Computed values

Within r2SCAN, a pair made of a N-for-O substitution and a H interstitial (N_O–Hᵢ) in rhombohedral LaAlO₃ (charge 0, C1 symmetry, local vibrational mode: the 2nd highest of 2, a bend or wag of H across its bond to N) is found to have a kinetic energy distribution (KED) fraction for the H atom in the defect of 0.98 and a vibration angle of the defect's H atom with respect to the c-axis of 56 degrees. the reaction CH2CH* → C2H2* + H* on Si-terminated HfSi(210) (axes b < c < a) was studied in harmonic transition-state theory on r²SCAN+rVV10//rev-vdW-DF2 (remark: the same calculation in rev-vdW-DF2 missed its lab check on barriers), where its 200 °C forward rate constant, log10(k/s⁻¹) equals 3.1, its 300 °C forward rate constant, log10(k/s⁻¹) equals 4.8, its 400 °C forward rate constant, log10(k/s⁻¹) equals 6.1 and its 300 °C reverse rate constant per site at unit coverages, log10(k/s⁻¹) equals 6.5. the reaction SiOCH3* → CH3O* + Si* on Si-terminated ZrSi2(021) (axes c < a < b) was studied in harmonic transition-state theory on RPBE//rev-vdW-DF2, where its 200 °C forward rate constant, log10(k/s⁻¹) equals -2.9, its 300 °C forward rate constant, log10(k/s⁻¹) equals -0.3, its 400 °C forward rate constant, log10(k/s⁻¹) equals 1.5 and its 300 °C reverse rate constant per site at unit coverages, log10(k/s⁻¹) equals -1.2. Within r2SCAN, an In atom (bonded to 5 O; 3.57 Å from the defect) at interstitial H (charge -1; as a hydroxyl; nearest metals Ga at 2.4 Å, In at 2.6 Å, In at 2.7 Å, In at 2.8 Å and In at 2.9 Å) in amorphous In-Ga oxide (In:Ga = 3:1) (remark: such values missed their lab check, which had only other elements; a learned potential made the glass; metals trap two of the electrons, and in HSE06 such forms are almost never as stable as charge +1; includes a lasting rearrangement of the glass) is found to have a ¹¹⁵In nuclear quadrupole coupling constant (C_Q) of 315 MHz and an asymmetry parameter of the nuclear quadrupole interaction of 0.61.